Computed values

Q: What does r2SCAN+rVV10 give for an O atom (in C4H9O; bonded to C, and to Si of the surface) of reacted butanal (turned into C4H9O (with H from the slab, on Si)) on (2×1)-reconstructed Si0.5Ge0.5(100) with each dimer atom capped by a single H (adsorbed at an areal density of 0.82/nm²) (remark: one random arrangement of the alloy; other products may be lower)?
A: The r(O-C) is 1.44 Å, the O(adsorbate)-Si(surface) bond distance is 1.65 Å and the height relative to the topmost heavy atom of the surface before adsorption is 1.6 Å.

Q: What does HSE06 on r2SCAN geometries give for an O atom (bonded to 1 Ga and 2 Zn; 2.99 Å from the defect) at an O vacancy holding two H (charge 0; as two H on metals; the missing O was bonded to 4 Zn; nearest metals Zn at 1.7 Å, Zn at 1.8 Å, Zn at 2.8 Å, Zn at 2.9 Å and Zn at 3.7 Å) in Ga-Zn-O in the amorphous phase (Ga:Zn at. ratio 1:5) (remark: such values missed their lab check; a learned potential made the glass)?
A: The nuclear quadrupole coupling constant C_Q of ¹⁷O is 5.14 MHz.

Q: What does r2SCAN-D4/SMD//B3LYP-D4 give for the aqueous-phase reaction of OH⁻ with Si(SiH3)3-SiH3 (Si cluster model) that breaks the Si-Si bond (reactants plus 3 explicit H2O, etchant conc. 1 M, direct non-adduct route) (remark: this method missed its lab check)?
A: The Gibbs free energy barrier at 25 °C (largest rise from the reactants or any preceding minimum) is 69.1 kJ/mol and the log₁₀(k_TST/s⁻¹) per bond (25 °C, [etchant] = 1 M) is 0.7.

Q: What does harmonic transition-state theory on RPBE//rev-vdW-DF2 give for the reaction RhCp(CO)2* → Rh(cyclo[CCHCHCHCH])(CO)2* + H* on Rh(111) precovered with 5.7 CO per nm² (slab area 1.57 × 10⁻¹⁴ cm² per cell) (remark: the barrier may be too high, as the path starts above the reactants' lowest state)?
A: The log10 of the forward rate constant in s⁻¹ at 200 °C is -0.5, the log10 of the forward rate constant in s⁻¹ at 300 °C is 1.8, the log10 of the forward rate constant in s⁻¹ at 400 °C is 3.4, the common logarithm of the rate constant of the back reaction in s⁻¹ per site, at 300 °C and unit coverages is 4.0 and the log10 of the reactive sticking coefficient at 300 °C, neglecting site blocking by the layer is -7.8.

Q: What does r²SCAN give for an O atom (bonded to 1 Ga and 2 Zn; 1.74 Å from the defect) at interstitial H (charge +1; as a hydroxyl; nearest metals In at 2.5 Å, In at 2.7 Å, In at 2.7 Å, Zn at 2.7 Å and Ga at 2.7 Å) in InGaZnO4 quenched into the amorphous state at 3 K ps⁻¹ (remark: such values missed their lab check; a learned potential made the glass)?
A: The nuclear quadrupole coupling constant C_Q of ¹⁷O is 3.62 MHz and the electric field gradient asymmetry parameter is 0.52.

Task: estimate the rev-vdW-DF2 result for CHNH2* → CNH2* + H* on Ru(10-15) (remark: not checked against measurements).
Answer: reaction energy with each species adsorbed separately -0.61 eV

Q: What does DD-PBE0 on HSE06 geometries give for C_N–C_Si in β-silicon nitride (charge 0, spin 1/2, on the N site with 3 Si at a mean 1.73 Å, about Cs symmetry, nucleus: Si with 4 N at 1.72 to 1.77 Å, 4.03 Å from the atom with the most spin, mean of 2 alike) (remark: the isotropic part lacks core polarization)?
A: The isotropic hyperfine constant a(²⁹Si) is -3.96 MHz and the silicon-29 dipolar hyperfine coupling constant (A∥ − A_iso)/2 is -0.65 MHz.

Task: estimate the r2SCAN-D4//ωB97X-D3(BJ) result for the gas-phase dissociative ionization e⁻ + Si(SiMe3)F2 → Si(SiMe3)F⁺ + F + 2 e⁻ (remark: not checked against measurements).
Answer: thermodynamic threshold (T = 0 K) 12.94 eV

Task: estimate the ωB97M-V//ωB97X-D3(BJ) result for the gas-phase DEA pathway of Te(SH)2 with Te(SH)⁻ as the ionic fragment and SH as the neutral fragment (remark: not checked against measurements).
Answer: thermodynamic threshold (T = 0 K) 0.15 eV

Q: What does HSE06 on r2SCAN geometries give for an O atom (neighbours In at 2.07 Å (which has 3 O), Zn at 2.09 Å (4 O), In at 2.12 Å (5 O), In at 2.23 Å (6 O); 3.03 Å from the defect) at an O vacancy (charge +1; the missing O was bonded to 2 In and 1 Zn; nearest metals In at 1.5 Å, In at 2.5 Å, Zn at 2.7 Å, Ga at 3.2 Å and In at 3.5 Å) in amorphous InGaZnO_x (In/Ga/Zn molar ratio 3/1/1) (remark: a learned potential made the glass; this form is never the stable one in HSE06)?
A: The local s spin magnetization inside the PAW sphere is 0.007 electrons and the α minus β p-electron population in the atom's PAW sphere is 0.073 electrons.

Task: estimate the RPBE//rev-vdW-DF2 result for the reaction ScCp2Cl* → Sc(cyclo[CCHCHCHCH])CpCl* + H* on Al/Sc-terminated Al3Sc(111) (remark: this method puts whole depositions too far uphill).
Answer: reaction energy with each species adsorbed separately -0.19 eV

Q: What does CCSD(T)//PBE0-D3(BJ) give for the gas-phase reaction AgCp → Ag + Cp (remark: not checked against measurements)?
A: The bond dissociation enthalpy at 298 K is 155.6 kJ/mol.

Q: What does harmonic transition-state theory on RPBE//rev-vdW-DF2 give for the reaction Al(CH3CH(CH2)CH3)F* → AlF* + CH3CH(CH2)CH3* on Al/Rh-terminated RhAl(110)?
A: The log10 of the forward rate constant in s⁻¹ at 200 °C is 4.1, the log10 of the forward rate constant in s⁻¹ at 300 °C is 5.6, the log10 of the forward rate constant in s⁻¹ at 400 °C is 6.6 and the common logarithm of the rate constant of the back reaction in s⁻¹ per site, at 300 °C and unit coverages is 7.4.

Task: estimate the PBEsol ΔSCF on r2SCAN geometries result for S on O's site next to interstitial H in α-quartz SiO2 in P3221 (charge +1, atom: S with 1 H at 1.37 Å, 2 Si at 2.17 to 2.19 Å and 1 O at 2.80 Å, part of the defect) (remark: such values missed their lab check, which had only other elements).
Answer: S 2p core-level binding energy shift relative to substitutional S on the O site in charge state 0 2.86 eV

Q: What does HSE06 on r2SCAN geometries give for an added Rh atom in a-SiCN:H (H content 39 at.%) (q = +3, E_F = E_g/2 above the VBM, average of the lowest-energy sites of all cells) (remark: not checked against measurements; the glass is a bond-switching model)?
A: The E_sol (ref. free Rh atom) is 1.94 eV.

Task: estimate the rev-vdW-DF2//r2SCAN+rVV10 result for the reaction Al* + 3 F* + 2 HCOOH(g) → Al vacancy + AlF(HCOO)2(g) + 2 HF(g) at a top Al atom (originally bonded to 5 F) on AlF3 in the amorphous phase (periodic surface cell, 1.39 nm² in area) (remark: r2SCAN+rVV10 missed its lab check on which materials etch; one site of one small amorphous model).
Answer: overall ΔE per removed atom 3.61 eV

Task: estimate the rev-vdW-DF2 result for the reaction Mo(CH2CHCH2)(Cp)* → Mo(CH2CHCH2)* + (Cp)* on Mo(110) (remark: this method puts whole depositions too far uphill).
Answer: reaction energy with each species adsorbed separately -0.17 eV

Q: What does GGA-PBEsol give for the P21/c monoclinic phase of ZrO2 with Tm dopants at 12.5% of cation sites and charge-neutralizing O vacancies at 3.12% of sites (σ = 0, single SQS configuration, Zr28Tm4O62) (remark: not checked against measurements)?
A: The pseudocubic short-axis length is 5.190 Å, the middle pseudocubic lattice parameter is 5.207 Å and the largest of the three pseudocubic cell lengths is 5.343 Å.

Q: What does HSE06 on r2SCAN geometries give for R3m InGaZnO4 with 25% of the Ga atoms replaced by Zr (3.1×10²¹ cm⁻³) (crystalline, Ga and Zn in distinct layers, ordered neutral dopants, lattice constants fixed at pristine r2SCAN values, SOC neglected) (remark: not checked against measurements)?
A: The Fermi energy measured from the bottom of the conduction band in the dopant-free host with as many added electrons and a uniform neutralizing background is 2.116 eV.

Task: estimate the LAK on r2SCAN geometries result for an In atom (bonded to 6 O at 2.06 to 2.31 Å) in amorphous In2O3 (defect-free, quenched sample 3) (remark: such values missed their lab check, which had only other elements; a learned potential made the glass).
Answer: ¹¹⁵In nuclear quadrupole coupling constant (C_Q) 274 MHz

Q: What does PBEsol on HSE06 geometries give for B_Si–H_i in 4H-silicon carbide in P6_3mc, #186 (4H polytype, charge -1, spin 1/2, on the hexagonal site of Si, about C3v symmetry, nucleus: Si with 4 C at 1.88 to 1.91 Å, 3.09 Å from the atom with the most spin, mean of 6 alike)?
A: The net spin within the atom's Voronoi cell is 0.020 electrons.

Q: What does r²SCAN give for an O atom (bonded to 2 In and 2 Ga; 2.91 Å from the defect) at an O vacancy holding one H (charge -1; as H on metal; the missing O was bonded to 2 In and 2 Ga; nearest metals Ga at 1.9 Å, Ga at 2.4 Å, In at 2.5 Å, In at 2.6 Å and In at 2.7 Å) in In-Ga-O in the amorphous phase (In:Ga at. ratio 1:2) (remark: not checked against measurements; a learned potential made the glass; metals trap two of the electrons, and in HSE06 such forms are almost never as stable as charge +1; without the cell's charged background, about 0.2 eV higher per unit of positive charge; with the core hole its sign may differ)?
A: The O 1s binding energy shift in the initial-state approximation, relative to the O mean in the pristine film is 0.15 eV and the O 1s binding energy shift without final-state effects, relative to the same atom in the absence of the defect is -0.01 eV.

Task: estimate the optB88-vdW//rev-vdW-DF2 result for C2H5* → CH3CH* + H* on Ir(111) (remark: not checked against measurements).
Answer: reaction energy with each species adsorbed separately -0.07 eV

Task: estimate the r²SCAN result for interstitial Cl in Ti5Si3 in P63/mcm.
Answer: relaxation volume V_rel calculated with a supercell of 192 lattice sites 9.4 Å^3 and shortest defect–Ti distance 2.39 Å